DFT results

Within DFT-r2SCAN, a nearest-neighbor V$_\text{O}$–C$_\text{O}$ pair in monoclinic hafnia (charge -2, on the O site with 4 Hf at 2.14 to 2.25 Å, atom: Hf with 5 O at 2.08 to 2.23 Å and 1 C at 2.12 Å, 2.1 Å from the defect) is found to have a Bader charge of Hf (ground state) of 2.30 e and a change in the Bader charge of Hf (from the perfect crystal) of -0.35 e.